Simulation summary

rev-vdW-DF2 predicts that a sheet of HfZr3Se8 in P-3m1 (3 layers) has a valence band maximum below the vacuum level of 5.70 eV.

r²SCAN+D3(BJ) predicts that a neutral native Se interstitial in silicon diselenide in Ibam (Si-rich limit, 48-atom supercell) (remark: doubtful: it includes the strain energy of another functional's geometry) has an energy of formation of 1.75 eV.

PBE predicts that HgTeWO6 in P-421m has a CBM effective mass of 0.87 m0.

LDA predicts that Te replacing Se (site 2 of 3) in W2SSe3 in P3m1 (1/12 substitution) has a substitution energy E_sub of 0.89 eV.

PBEsol predicts that a (11-20) slab of CoFe in P-6m2 (slab thickness = 6.2 Å) (remark: doubtful: it includes the strain energy of another functional's geometry) has a surface energy σ of 4.47 J/m2.

PBE predicts that a (0 1 0) slab of Ga4AlAs4Sb in Cm (slab thickness = 4.1 Å) (remark: doubtful: it includes the strain energy of another functional's geometry) has a surface energy σ of 0.47 J/m2.

PBEsol gives a (11-20) slab of Bh CoPt in P-6m2 (slab thickness = 5.4 Å) a mean NN distance of 2.439 Å, a height difference between the highest and lowest nuclei in the film of 3.985 Å and a smallest interatomic separation of 2.373 Å.

HSE06@PBE predicts that a (1 0 0) slab of t-hafnium oxide (slab thickness = 7.1 Å) has a valence band maximum below the vacuum level of 6.94 eV.

r2SCAN predicts that nickel metaphosphate in P-31m (remark: not the ground state) has a magnetization M of 0.22 μB per atom.

SevenNet-0+D3(BJ) (machine-learned potential) predicts that F replacing O (site 3 of 3) in TiSi2O6 in C2 (1/24 substitution) has a substitution energy E_sub of 0.76 eV.

r2SCAN predicts that a (11-20) thin film of nickel monoaluminide (around 8 Å thick, {110} surface in the parent cubic setting) has a vacuum work function of 4.33 eV.

r2SCAN gives Al4SbPAs2 in Pm a CBM effective mass of 0.24 m0.

PET-OMat-S (machine-learned potential) gives a (0001) slab of tistarite (titanium(III) oxide) (slab thickness = 7.0 Å) a surface energy σ of 1.23 J/m2.

rSCAN predicts that a sheet of CdMnBr2Cl2 has a valence band maximum below the vacuum level of 6.70 eV.

PBE+D3(BJ) gives CuPt-ordered InAlP2 a computed bandgap of 1.39 eV. In experiments on Al0.5In0.5P (alloy, F-43m), the smallest direct gap is 2.61 eV (film, 6e+17 carriers per cm³, p-type cladding layer in laser structure, photoreflectance).

PBE gives a (11-20) slab of Ga2AsSb in P3m1 (slab thickness = 10.6 Å) a CBM depth below vacuum of 4.07 eV.